First-principles data

We ran r²SCAN on hexagonal SiC (space group P6_3mc, no. 186) (6H, (0001)[2-1-10] shear, all other stress components relaxed) and found that its minimum Si–C distance at maximum stress among atoms that are neighbors in the unstrained crystal is 1.81 Å and its largest separation of initially neighbouring silicon and carbon atoms at the highest stress reached is 2.01 Å.